Calculated properties

HISS predicts that a Si dangling bond (backed by three N) near the interface of Si3N4 on the polar faces of Al0.25Ga0.75N (5.1 Å into the amorphous Si3N4 from interface 2, the N face, (000-1), of Al0.25Ga0.75N against Si3N4, total charge +1, reaction: Si-H + H on an anion → bare Si + H2) (remark: one path at one site in one model; the H2 is bound to the site; the reactants have a lower arrangement; not checked against measurements) has an E(initial) − E(neutral DB) − E(H2, gas) − E(hole at Al0.25Ga0.75N VBM) of -3.92 eV.